DFT results

LN-type ZnTiO3 was studied in HSE, where its calculated band gap equals 4.65 eV. In experiments on ZnTiO3 (R-3), the band gap is 3.06 eV.